Calculated properties

(101)-oriented alpha-cristobalite SiO2 with 4.9 Q3 Si-OH surface sites per nm², band of the Si-O stretch of OH bonded to Si (mixed with the motion of the slab's own bonds; 4 modes per cell) at the reacting site after the step In-O-H* + HfCl4 → In-O-HfCl3* + HCl (earlier: InMe3 binds at O-H and loses Me as CH4, then H2O replaces the grafted group's Me with OH, releasing CH4 (twice)), 1.6 nm² supercell
functional: r2SCAN+rVV10
remark: such values missed their lab check in r2SCAN+rVV10; the product may have lower forms
intensity-weighted harmonic frequency ΣI_iω_i/ΣI_i: 970 cm^-1
harmonic vibrational frequency upon H-to-D isotopic substitution: 961 cm^-1